When the etch step *Ga + *NH2 + HF(g) → *Ga-F + NH3(g) (HF turning NH2 into NH3) on GaN(0001), with NH2 on three in four of the top Ga atoms and NH3 on the rest (1.05 nm² cell) is calculated with ωB97M-V//r2SCAN+rVV10 (remark: not checked against measurements; includes a rearrangement after desorption; the polar slab has an unscreened field), the desorption energy of the gaseous product is -1.20 eV.
When the etch step *Zn + *OH + HF(g) → *Zn-F + H2O(g) (HF turning OH into H2O) on hydroxylated wurtzite ZnO(0001), with 5.6 bridging OH per nm² (1.08 nm² cell) is calculated with r2SCAN+rVV10 (remark: not checked against measurements; the polar slab has an unscreened field), the reaction energy (from the separated reactants to the separated products) is -0.45 eV and the reaction energy (from the separated reactants to the separated products, at the best site found) is -0.50 eV.
We ran LAK with a full core hole on r2SCAN geometries on an O atom (neighbours Ga at 1.87 Å (which has 5 O), Ga at 1.89 Å (5 O), Ga at 1.89 Å (4 O); 2.71 Å from the defect) at an O vacancy (charge +2; the missing O was bonded to 3 Ga; nearest metals Ga at 1.9 Å, Ga at 2.1 Å, Ga at 2.3 Å, Ga at 3.0 Å and Ga at 3.1 Å) in Ga2O3 in the amorphous phase (1 eV line broadening, absolute energy scale set by the measured peak of ZnO) (remark: not checked against measurements; a learned potential made the glass; includes a lasting rearrangement of the glass) and found that its peak cross-section of the O K-edge absorption (1st of 3 peaks) is 1.04 Mb, its peak cross-section of the O K-edge absorption (2nd of 3 peaks) is 0.66 Mb and its peak cross-section of the O K-edge absorption (3rd of 3 peaks) is 0.36 Mb.
We ran GGA-PBEsol on V migration by the interstitial mechanism in alpha-quartz SiO2 in P3221 (path: the lowest for long-range travel along one line, charge +2) (remark: the supercell may bias an open shell's anisotropy; not checked against measurements) and found that its slope of the migration barrier with tensile biaxial strain in the (001) plane is 0 meV/%, its slope of the migration barrier with tensile strain under uniaxial stress along [100] (minimum over orientations) is -27 meV/% and its slope of the migration barrier with tensile strain under uniaxial stress along [100] (maximum over orientations) is 13 meV/%.
We ran RPBE//rev-vdW-DF2 on the reaction SiH3Br* → SiH3* + Br* on Si-terminated hexagonal MoSi2(10-11) (remark: the saddle is mainly another motion than the bond's breaking; further bonds break past the saddle; the reactant is unbound in this method, so this means little) and found that its activation barrier from the adsorbed reactant is 0.34 eV.
We ran r2SCAN meta-GGA on a Zn atom (bonded to 4 O; 3.83 Å from the defect) at an O vacancy (charge 0; the missing O was bonded to 4 Zn; nearest metals Zn at 1.4 Å, Zn at 1.7 Å, Zn at 2.1 Å, Zn at 2.5 Å and Zn at 3.6 Å) in In-Zn-O in the amorphous phase (In:Zn at. ratio 1:5) (remark: such values missed their lab check; a learned potential made the glass; the sign means little, as η is near 1) and found that its quadrupole coupling C_Q of ⁶⁷Zn is 20.3 MHz and its field-gradient asymmetry η is 0.90.
When one In atom on free-standing monolayer 1H-WSe2 with two Se vacancies, one in each face and as close as they can be (at the transition state for passing through) is calculated with r2SCAN+rVV10 (remark: the saddle is unconfirmed), the distance from the sheet's mid-plane is 1.69 Å, the Bader charge of In is 0.34 e, the Hirshfeld moment of In is 0.01 μB, the net spin moment is 1 μB, the shortest In-W distance is 2.68 Å and the deformation energy of the sheet is 4.04 eV.
We ran optB88-vdW//rev-vdW-DF2 on Si-terminated IrSi(011) with adsorbed cyclo[CH2CH2CH2CHCH2CH2CHCH] (axes b < a < c) (remark: the same calculation in rev-vdW-DF2 missed its lab check) and found that its formation energy (against CH4(g) and H2(g)) is 5.57 eV.
We ran ωB97M-V//ωB97X-D3(BJ) on the gas-phase dissociation SiF3(NHMe)⁻ → SiF2(NHMe) + F⁻ (remark: not checked against measurements; the ion is at best metastable; a dipole-bound anion wouldn't show in this basis) and found that its dissociation energy at 0 K is 2.86 eV.
We ran ωB97X-D3(BJ) on gaseous TeO2Cl2⁺ (doublet, cation of: dichlorodioxotellurium) and found that its zero-point energy is 0.207 eV, its lowest harmonic wavenumber is 103 cm-1 and its highest harmonic wavenumber is 943 cm-1.
We ran rev-vdW-DF2 on the dissociation of adsorbed SiH2 into adsorbed SiH and H on Ir(111) (remark: not checked against measurements) and found that its reaction energy (each species adsorbed separately) is -0.92 eV.
When a Zn atom (bonded to 4 O at 1.87 to 2.11 Å; 4.0 Å from the defect's centre; 1.3 Å into the amorphous HfO2 from the interface) at an O vacancy with added F (charge +1; 0.8 Å into the amorphous InGaZnO4 from the interface) in a stack of amorphous HfO2 film on amorphous InGaZnO4 is calculated with PBEsol ΔSCF on HSE06 geometries (remark: atoms' shifts narrowly missed their lab check; one small model of the interface; includes a wider rearrangement of the stack; atoms move off their sites), the core-level Zn 2p binding-energy shift (relative to the same atom without the defect) is 0.26 eV, the initial-state part of the Zn 2p shift (relative to the same atom without the defect) is 0.42 eV and the final-state (screening) part of the Zn 2p shift (relative to the same atom without the defect) is -0.16 eV.
When a Ga atom (bonded to 4 O; 2.96 Å from the defect) at an O vacancy holding two H (charge 0; as two H on metals; the missing O was bonded to 1 Ga and 3 Zn; nearest metals Zn at 1.6 Å, Ga at 1.9 Å, Zn at 1.9 Å, Zn at 3.0 Å and Zn at 3.2 Å) in Ga-Zn-O in the amorphous phase (Ga:Zn at. ratio 1:2) is calculated with r2SCAN meta-GGA (remark: not checked against measurements; a learned potential made the glass; with the core hole its sign may differ), the initial-state Ga 1s binding-energy shift (relative to its element's mean in the defect-free film) is 0.12 eV and the initial-state Ga 1s binding-energy shift (relative to the same atom without the defect) is -0.28 eV.
When a freestanding (111)-oriented monoclinic HfO2 (P21/c) thin film with a thickness of 5 cation layers (2 × (O → 2 F) per face per cell, cell area 49 Å²) is calculated with r2SCAN+rVV10 (remark: not checked against measurements; the k-mesh can miss a band edge), the electron affinity (from the bulk band edge, mean of both faces) is 3.99 eV.
We ran ωB97M-V/SMD//B3LYP-D4 on the aqueous oxidation of the Si-Si bond of SiH-Si across the dimer of a nine-atom cage cut from Si(100) and capped with H (a cluster model of silicon) by HO2⁻ (stepwise oxidative pathway, 1 M etchant, 3 added explicit waters) (remark: this method missed its lab check) and found that its electronic energy of the reactant complex relative to the separated reactants is -22.8 kJ/mol, its electronic energy of the first transition state relative to the separated reactants (Si-O forms) is -29.6 kJ/mol, its electronic energy of the intermediate relative to the separated reactants (with the bond whole) is -43.8 kJ/mol, its electronic energy of the second transition state relative to the separated reactants (Si-O forms, Si-Si breaks and O-O breaks) is -14.4 kJ/mol and its electronic energy of the product complex relative to the separated reactants is -535.7 kJ/mol.
We ran dielectric-dependent r2SCAN hybrid on r2SCAN geometries on substitutional Ga on the Al site at a pure-edge threading dislocation (b = a) in hexagonal aluminum nitride in P63mc (Burgers vector 1/3⟨11-20⟩, line along [0001], glide plane (1-100), core structure: 4 ring, one defect per 10.0 Å of line) (remark: the same calculation in r2SCAN missed its lab check in Si; the clean core has a lower form, which was corrected for; the core shifts or is rebuilt, so it depends on the defects' spacing) and found that its binding energy to the dislocation (positive if they attract, charge 0) is 0.38 eV.